DFT results

Task: estimate the a constant relaxation time in r²SCAN with spin-orbit coupling result for TlAgSe [P4/nmm] (temperature: 300, doping: 20).
Answer: CRTA Seebeck coefficient α at an n-type carrier density of 10²⁰ cm⁻³ and 300 K -81 μV/K and p-type Seebeck coefficient S (CRTA, p = 10²⁰ cm⁻³, T = 300 K) 253 μV/K

Task: estimate the a constant relaxation time in r²SCAN with spin-orbit coupling result for Ba4HfTi3O12 [R3m] (temperature: 300, doping: 20).
Answer: CRTA Seebeck coefficient α at an n-type carrier density of 10²⁰ cm⁻³ and 300 K -244 μV/K and p-type Seebeck coefficient S (CRTA, p = 10²⁰ cm⁻³, T = 300 K) 350 μV/K

Task: estimate the a constant relaxation time in r²SCAN with spin-orbit coupling result for BaCaSn [Pnma] (temperature: 300, doping: 20).
Answer: CRTA Seebeck coefficient α at an n-type carrier density of 10²⁰ cm⁻³ and 300 K -59 μV/K and p-type Seebeck coefficient S (CRTA, p = 10²⁰ cm⁻³, T = 300 K) 172 μV/K

Q: What does a constant relaxation time in r²SCAN with spin-orbit coupling give for LiTaIr2 [Fm-3m] (temperature: 300, doping: 20)?
A: The CRTA Seebeck coefficient α at an n-type carrier density of 10²⁰ cm⁻³ and 300 K is -44 μV/K and the p-type Seebeck coefficient S (CRTA, p = 10²⁰ cm⁻³, T = 300 K) is 27 μV/K.

Q: What does a constant relaxation time in r²SCAN with spin-orbit coupling give for RaCu4SnSe4 [Amm2] (temperature: 300, doping: 20)?
A: The CRTA Seebeck coefficient α at an n-type carrier density of 10²⁰ cm⁻³ and 300 K is -131 μV/K and the p-type Seebeck coefficient S (CRTA, p = 10²⁰ cm⁻³, T = 300 K) is 179 μV/K.

Task: estimate the a constant relaxation time in r²SCAN with spin-orbit coupling result for PbBiO2I [P4/mmm] (temperature: 300, doping: 20).
Answer: CRTA Seebeck coefficient α at an n-type carrier density of 10²⁰ cm⁻³ and 300 K -47 μV/K and p-type Seebeck coefficient S (CRTA, p = 10²⁰ cm⁻³, T = 300 K) 213 μV/K

Q: What does a constant relaxation time in r²SCAN with spin-orbit coupling give for NaAl3P2Se2 [P-4m2] (temperature: 300, doping: 20)?
A: The CRTA Seebeck coefficient α at an n-type carrier density of 10²⁰ cm⁻³ and 300 K is -68 μV/K and the p-type Seebeck coefficient S (CRTA, p = 10²⁰ cm⁻³, T = 300 K) is 336 μV/K.

Task: estimate the a constant relaxation time in r²SCAN with spin-orbit coupling result for ZnGaSbTe [P3m1] (temperature: 300, doping: 20).
Answer: CRTA Seebeck coefficient α at an n-type carrier density of 10²⁰ cm⁻³ and 300 K -54 μV/K and p-type Seebeck coefficient S (CRTA, p = 10²⁰ cm⁻³, T = 300 K) 40 μV/K